Computed values

Q: What does PBE0-D3(BJ)/SMD//B3LYP-D4 give for acidic H3O⁺-promoted hydrolysis of Ge(OH)3-GeH3 in water breaking the Ge-Ge bond (cluster model of Ge) (3 extra explicit H2O, [etchant] = 1 M, associative pathway) (remark: this method missed its lab check; probably too high, as the hydronium must stay beside the bond; ωB97M-V's barriers for Ge and SiGe are far above those from measured etch rates)?
A: The activation free energy at 25 °C (largest rise from the reactants or any earlier minimum) is 201.0 kJ mol⁻¹ and the log10 of the pseudo-first-order Eyring rate constant per bond in s⁻¹ at 25 °C and 1 mol/L etchant is -22.4.

Q: What does r2SCAN-D4/SMD//B3LYP-D4 give for Mo–O bond cleavage in MoO2(OH)-OMoO2OH (a cluster model of MoO3) by Cl⁻ in aqueous solution (extra explicit waters: 3, etchant: 1 M, path: new group binds to the metal first) (remark: this method missed its lab check; the vibrations don't confirm a saddle; the metal has fewer neighbors than in many solids, so may react far more easily than its film; the metal may hold too few waters; ωB97M-V's barriers on metals are below measured ones; forms with a further bridge, which can be much lower, were left out)?
A: The activation free energy at 25 °C (largest rise from the reactants or any earlier minimum) is 29.3 kJ mol⁻¹ and the log10 of the pseudo-first-order Eyring rate constant per bond in s⁻¹ at 25 °C and 1 mol/L etchant is 7.7.

Task: estimate the LC-ωPBE-D3(BJ)/SMD//B3LYP-D4 result for the aqueous cleavage of the In-N bond of In(OH)2(H2O)-NHIn(OH)2(H2O) (a cluster model of InN) by H2O2 (keeping its O-O bond) (3 further explicit waters, etchant at 1 mol/L, a path on which the metal first binds the new group) (remark: this method missed its lab check; the metal has fewer neighbors than in many solids, so may react far more easily than its film; the metal may hold too few waters; ωB97M-V's barriers on metals are below measured ones; forms with a further bridge, which can be much lower, were left out).
Answer: activation free energy at 25 °C (largest rise from the reactants or any earlier minimum) 63.5 kJ mol⁻¹ and log10 of the pseudo-first-order Eyring rate constant per bond in s⁻¹ at 25 °C and 1 mol/L etchant 1.7

Q: What does LC-ωPBE-D3(BJ)/SMD//B3LYP-D4 give for H3O⁺ attack on SiHF2-SiH3 (a molecular model of silicon) in water with hydrolysis of the Si–Si bond (1 M etchant, 3 more waters treated explicitly, direct channel with no intermediate adduct, distinct from the lowest-lying path found) (remark: this method missed its lab check; probably too high, as the hydronium must stay beside the bond)?
A: The activation free energy at 25 °C (largest rise from the reactants or any earlier minimum) is 165.8 kJ mol⁻¹.

Task: estimate the r2SCAN-D4/SMD//B3LYP-D4 result for the aqueous cleavage of the B-O bond of B(OH)2-OSi(OH)3 (a cluster model of borosilicate glass) by acid hydrolysis with H3O⁺ (6 further explicit waters, etchant at 1 mol/L, associative path) (remark: this method missed its lab check; probably too high, as the hydronium must stay beside the bond).
Answer: activation free energy at 25 °C (largest rise from the reactants or any earlier minimum) 45.4 kJ mol⁻¹ and log10 of the pseudo-first-order Eyring rate constant per bond in s⁻¹ at 25 °C and 1 mol/L etchant 4.8

Task: estimate the PBE0-D3(BJ)/SMD//B3LYP-D4 result for Ge-H bond cleavage in GeH3-H by HF in the presence of H3O⁺ in water (direct reaction with 1 M pre-associated etchant without forming an adduct, 3 extra explicit solvent waters) (remark: this method missed its lab check; ωB97M-V's barriers for Ge and SiGe are far above those from measured etch rates).
Answer: activation free energy at 25 °C (largest rise from the reactants or any earlier minimum) 128.1 kJ mol⁻¹ and log10(k_Eyring/s⁻¹) per bond at 25 °C with 1 mol/L pre-associated etchant -9.6

Q: What does PBE0-D3(BJ)/SMD//B3LYP-D4 give for hydrolytic cleavage of the silicon–germanium bond of the SiGe model compound SiH2(GeH3)-GeH3 by H2O in an aqueous medium (1 further explicit water, in pure water, an alternative to the lowest path found, direct path with no adduct) (remark: this method missed its lab check; ωB97M-V's barriers for Ge and SiGe are far above those from measured etch rates)?
A: The activation free energy at 25 °C (largest rise from the reactants or any earlier minimum) is 146.1 kJ mol⁻¹.

Task: estimate the ωB97M-V/SMD//B3LYP-D4 result for the aqueous cleavage of the Si-O bond of Si(OH)2-O in the ring Si(OH)2O(SiH2O)3 (a cluster model of SiO2) by HO2⁻ (keeping its O-O bond) (3 further explicit waters, etchant at 1 mol/L, associative path) (remark: this method missed its lab check).
Answer: activation free energy at 25 °C (largest rise from the reactants or any earlier minimum) 57.7 kJ mol⁻¹, log10 of the pseudo-first-order Eyring rate constant per bond in s⁻¹ at 25 °C and 1 mol/L etchant 2.7 and per-bond log_10(k_TST/L mol⁻¹ s⁻¹) at 25 °C in the dilute limit 6.1